{"formula": "Ba5V5O14", "sg": "P-3m1", "xc": "r2SCAN", "incompressibility [GPa]": 102}
{"formula": "Ra3In2O5F2(001) slab", "sg": "I4/mmm", "xc": "r2SCAN", "valence band maximum below the vacuum level [eV]": 3.33}